An O atom (in Cl3H2HfO3Si; bonded to Si and Hf) of the adsorbed product of the step Si-O-H* + HfCl4 → Si-O-HfCl3* + HCl (earlier: SiCl4 binds at O-H and loses Cl as HCl, then H2O replaces the grafted group's Cl with OH, releasing HCl (three times)) on OH-terminated α-cristobalite SiO2(101) bearing 4.9 single Si–OH groups per square nanometer (adsorption density 0.61 nm⁻²) was studied in r2SCAN on r2SCAN+rVV10 geometries (remark: the product may have lower forms), where its ground-state q_Bader(O) equals -1.41 e, its O Bader charge (core-hole state, incl. hole charge) equals -0.81 e and its number of electrons gained by the adsorbate on core-hole formation from Bader analysis, which overestimates the charge transfer equals 0.10.